DFT results

According to r2SCAN+U, the (100) surface of Ba2FeTaO6 (P4/mmm) has an IP of 5.13 eV.

According to r2SCAN+rVV10, the (01-12) surface of In8Te (P-3m1) has a specific surface energy of 0.48 J m-2.

At the DFT-r2SCAN level, LaTi<sub>3</sub>VN<sub>5</sub> (#59) shows a V/N of 10.9 A^3/atom.

At the DFT-r2SCAN level, Ni<sub>2</sub>BeSi<sub>2</sub> (#123) shows a theoretical density of 5.41 g/cm^3, an energy above the lowest-energy combination of other phases of 97 meV/atom, a cohesive energy of the solid of 4.86 eV/atom and an electronic density of states at the Fermi level N(E<sub>F</sub>) of 0.33 per eV per atom.

At the r2SCAN+rVV10 level, In<sub>4</sub>AsP<sub>3</sub> (#31) shows a V/N of 26.1 A^3/atom.

At the DFT-r2SCAN level, ZrRh2 (Pnma) shows an E<sub>form</sub> of -0.80 eV/atom.

According to DFT-HSE06, Na<sub>5</sub>Mg<sub>10</sub>In<sub>4</sub>GaTe<sub>20</sub> (#4) has a computed energy band gap of 2.71 eV.

According to r2SCAN+rVV10, a (110)-oriented surface of Zn<sub>2</sub>InTaN<sub>4</sub> (#121) has a specific surface energy of 2.09 J m-2.

According to DFT-r2SCAN, LiScRuTe (#216) has a magnetic moment of 0.00 μB per atom.

At the DFT-r2SCAN level, HfZr<sub>3</sub>Fe<sub>6</sub>Al<sub>2</sub> (#156) shows a bulk modulus B<sub>0</sub> of 132 GPa.

At the DFT-r2SCAN level, Al<sub>10</sub>Si<sub>2</sub>O<sub>19</sub> (#6) shows a bulk modulus B<sub>0</sub> of 125 GPa. Experimentally, Al5SiO9.5 (alloy, mullite, Pbam) has a bulk modulus of 169.4 GPa (single crystal, 298 K, derived from single-crystal elastic constants, Brillouin spectroscopy).

According to DFT-r2SCAN, Hf<sub>5</sub>Ge<sub>3</sub> (#193) (elements: metals) (remark: another defect is cheaper) has a formation energy E<sub>f</sub> of the most favorable swap defect between two different elements of 4.73 eV.

At the DFT-r2SCAN level, a (10-10)-oriented surface of Ir<sub>3</sub>B (#194) shows a work function Φ of 5.43 eV.

According to DFT-r2SCAN, CuTi<sub>8</sub>N<sub>7</sub> (#212) has a theoretical density of 5.59 g/cm^3, a cohesive energy of the solid of 6.25 eV/atom and an electronic density of states at the Fermi level N(E<sub>F</sub>) of 0.422 per eV per atom.

At the DFT-r2SCAN level, PaPd6Sn (110) (Fm-3m) shows a work function Φ of 4.04 eV.

At the RPBE level, a (112)-oriented surface of SmRh<sub>2</sub>Ge<sub>2</sub> (#139) (remark: on (112), nearest to Ge and Rh) shows a RPBE activation energy for CO<sub>2</sub> dissociation from the gas phase of 0.46 eV, a RPBE activation energy for CO<sub>2</sub>* dissociation of 1.12 eV, a RPBE transition-state energy for CO<sub>2</sub> dissociation of 0.46 eV and a DFT-RPBE energy of side-by-side CO<sub>2</sub> dissociation products of -0.52 eV.